First-principles data

Task: estimate the PET-OMAD-S (machine-learned potential) result for Ta2W3Ge5Si5 [Cm] (-1.2% uniaxial strain along [010]).
Answer: volume 14 Å³ per atom